DFT results

RPBE predicts that arsenic volume diffusion in crystalline fcc iridium (remark: the same calculation in r2SCAN missed its lab check) has an energy barrier for migration of the pair formed by As on an Ir site and an Ir vacancy of 1.87 eV.